First-principles data

Crystal; System; Functional; Remark; Result
Mn at the Σ11 [1-10] symmetric tilt grain boundary with (113) boundary plane in fcc Cu; substituting for Cu, 3.14 solute atoms per nm²; DFT-r2SCAN; -; "d_min(Mn-Cu) 2.55 Å; Q_Bader of solute Mn 0.72 e; increase in normal expansion over the pure, solute-free grain boundary 0.08 Å; moment on the Mn solute atom 3.98 μB"
(101) symmetric tilt grain boundary about the [010] axis in θ-CuAl2, with Mn replacing Cu; 4.34 solute atoms per nm²; DFT-r2SCAN; "a lower structure of the clean boundary exists; the solute's site lies off the boundary plane"; "d_min(Mn-Cu) 2.42 Å; d_min(Mn-Al) 2.44 Å; Q_Bader of solute Mn -2.09 e; increase in normal expansion over the pure, solute-free grain boundary 0.13 Å"